We ran DFT (PBEsol) on a nanosheet of NiO (at the lattice parameters of SnO) and found that its WF is 5.01 eV.

When a sheet of TaSeS is calculated with DFT (PBE) (remark: doubtful), the WF is 5.56 eV.

When a nanosheet of TiSnSSe3 is calculated with DFT-LDA, the WF is 5.67 eV.

When a nanosheet of HfZrTiSe6 (ε_biax = -0.75% in plane) is calculated with WC, the WF is 5.25 eV.